wurtzite GaN [P63mc], interstitial Ti, charge +1, spin 3/2, about C3v symmetry, nucleus: Ti with 6 N at 2.18 to 2.38 Å and 6 Ga at 2.34 to 2.56 Å, part of the defect and with the most spin | r²SCAN on HSE06 geometries (remark: not checked against measurements; the ground state is unsure) | e²qQ/h of ⁴⁷Ti: 6.28 MHz
rutile (titanium dioxide), point defect Ga(Ti), charge 0, spin 1/2, about C1 symmetry, nucleus: Ti with 6 O at 1.81 to 2.14 Å, 2.14 Å from the atom with the most spin | r²SCAN on HSE06 geometries | e²qQ/h of ⁴⁷Ti: -20.2 MHz | Voronoi spin population of the atom: -0.018 electrons
4H-SiC [P63mc], Ti on Si's site, 4H polytype, charge -1, spin 1/2, on the quasi-cubic site of Si, about C1 symmetry, nucleus: Ti with 4 C at 2.02 to 2.12 Å, part of the defect and with the most spin | PBEsol on HSE06 geometries (remark: not checked against measurements; not fully relaxed; sensitive to the k-mesh) | e²qQ/h of ⁴⁷Ti: 19.4 MHz
tetragonal SrTiO3 [I4/mcm], vacancy of O next to a vacancy of Ti, charge -1, spin 1/2, on the O site with 4 Sr and 2 Ti at a mean 2.49 Å, about C1 symmetry, nucleus: Ti with 6 O at 1.85 to 2.08 Å, 3.94 Å from the atom with the most spin | r²SCAN on HSE06 geometries (remark: this charge is never the stable one; some of the distortion may be the host's own) | e²qQ/h of ⁴⁷Ti: 7.01 MHz | Voronoi spin population of the atom: -0.005 electrons
β-silicon nitride, point defect Ti(i), charge +1, spin 3/2, about S6 symmetry, nucleus: Ti with 6 N at 2.43 Å, part of the defect and with the most spin | r²SCAN on HSE06 geometries (remark: not checked against measurements) | e²qQ/h of ⁴⁷Ti: 19.7 MHz
monoclinic HfO2 [P21/c], Ti on Hf's site next to a vacancy of O, charge -1, spin 1/2, on the O site with 3 Hf at a mean 2.08 Å, about C1 symmetry, nucleus: Ti with 6 O at 2.04 to 2.41 Å, part of the defect and with the most spin | r²SCAN on HSE06 geometries (remark: not checked against measurements) | e²qQ/h of ⁴⁷Ti: -22.3 MHz
disilicon dinitride oxide [Cmc21], point defect Ti(Si), charge -2, spin 1, about C1 symmetry, nucleus: Ti with 1 O at 1.91 Å and 3 N at 2.05 to 2.08 Å, part of the defect and with the most spin | r²SCAN on HSE06 geometries (remark: not checked against measurements; this charge is never the stable one; the ground state is unsure) | e²qQ/h of ⁴⁷Ti: -13.2 MHz
silicon, point defect Ti(i), charge +2, spin 1, about C3v symmetry, nucleus: Ti with 10 Si at 2.48 to 2.81 Å, part of the defect and with the most spin | HSE (remark: not checked against measurements; rough, as it's sensitive to the k-mesh) | e²qQ/h of ⁴⁷Ti: 17.2 MHz | quadrupolar asymmetry parameter ηQ: 0.00